Simulation summary

At the RPBE//r²SCAN+rVV10 level, the etch step (*O)SiF3 + HF(g) + H2O(g) → *OH + H2O(g) + SiF4(g) (HF breaking the last Si-O back bond, with H2O as the proton's relay; once the site has reacted with 2 HF) on SiO2(101) (α-cristobalite) with a surface hydroxyl density of 4.9 nm⁻² in the form of single silanols (surface area of 1.63 nm² per cell) (remark: not checked against measurements) shows a total co-adsorption energy of the two molecules in the initial state, negative for binding of -0.72 eV, a ΔE_rxn (separated reactants → separated products) of -0.46 eV, a lowest reaction energy found among the sites, separated reactants to separated products of -0.52 eV, a reaction energy with products still adsorbed, relative to the separated reactants of -0.62 eV and a combined desorption energy of the two gas-phase products of 0.16 eV.

At the rev-vdW-DF2//r²SCAN+rVV10 level, the etch step (*N)2(*NH)Si(OH) + HF(g) + HF(g) → (*N)(*NH)SiF(OH) + *NH + HF(g) (HF breaking the Si-N back bond (to *N), with a second HF as the proton's relay) on (0001)-oriented β-Si3N4 covered by OH and NH species at respective areal densities of 6.0 and 6.0 per nm² (simulation cell of 1.50 nm²) (remark: not checked against measurements; the surface is metastable, as it has a lower form) shows an energy change on co-adsorbing the two unreacted molecules (negative means bound) of -1.10 eV, a ΔE (separated reactants → separated products) of 0.07 eV, an energy of the separated products relative to the separated reactants for the best site found of -0.22 eV and a relative energy of the adsorbed product state (separated reactants = 0) of -0.47 eV.

At the rev-vdW-DF2//r²SCAN+rVV10 level, the etch step (*Si)2(*SiH)SiF + HF(g) + H2O(g) → (*Si)2SiF2 + *SiH2 + H2O(g) (HF breaking the Si-Si dimer bond, with H2O as the proton's relay; biaxially strained by +2%) on Si(100)-(2×1):H with one H per dimer atom (simulation cell of 1.23 nm²) (remark: not checked against measurements) shows an energy change on co-adsorbing the two unreacted molecules (negative means bound) of -0.89 eV.

According to ωB97M-V//r²SCAN+rVV10, the etch step (*Ge)3GeF + H2O(g) + H2O(g) → (*Ge)3Ge(OH) + HF(g) + H2O(g) (H2O replacing F, with a second H2O as the proton's relay) on Ge(111) with one F on each top Ge atom (surface area of 1.25 nm² per cell) (remark: not checked against measurements) has a total co-adsorption energy of the two molecules in the initial state, negative for binding of -1.06 eV, a ΔE_rxn (separated reactants → separated products) of 0.12 eV, a reaction energy with products still adsorbed, relative to the separated reactants of -1.07 eV and a combined desorption energy of the two gas-phase products of 1.19 eV.